SevenNet-l3i5 (machine-learned potential) run on tetragonal La2Y2Sn2O in I4/mmm finished: bulk modulus = 73 GPa
r2SCAN+D3(BJ) run on InGa3Te4I4 in P1 finished: bulk modulus = 14 GPa
DFT (LDA) run on orthorhombic AuBiOS in Cmme finished: bulk modulus = 103 GPa
DFT (PBEsol) run on tetragonal NbPt4 in I4/m finished: bulk modulus = 280 GPa
rVV10 run on Al2Si2TeS in P2/m finished: bulk modulus = 38 GPa
DFT (PBEsol) run on tetragonal BaAuInGe2 in I4mm finished: bulk modulus = 66 GPa
PET-OMat-S (machine-learned potential) run on trigonal Co2ZnGe2 in P-3m1 finished: bulk modulus = 135 GPa
HSE03+SOC run on rhombohedral NaLu2NbO6 in R3 finished: bulk modulus = 109 GPa
PET-OMat-S (machine-learned potential) run on monoclinic Ca3In6Bi2Sb in C2/m finished: bulk modulus = 35 GPa
DFT (PBEsol) run on hexagonal Ta2NiAl3 in P63/mmc finished: bulk modulus = 180 GPa
HISS run on orthorhombic ReRh2 in Immm finished: bulk modulus = 369 GPa
DFT (r2SCAN) run on orthorhombic ordered GaP0.25As0.5Sb0.25 in Pmm2 finished: bulk modulus = 69 GPa
DFT (PBEsol) run on rhombohedral KLu2NbO6 in R3 finished: bulk modulus = 124 GPa
DFT (r2SCAN) run on GaAl2P3 in C222 finished: bulk modulus = 90 GPa
MACE-MPA-0 (machine-learned potential) run on trigonal Mn2CoNi9 in P-3m1 finished: bulk modulus = 198 GPa
DFT (PBEsol) run on tetragonal ordered Hf0.5Ti1.5CN in P4/mmm finished: bulk modulus = 274 GPa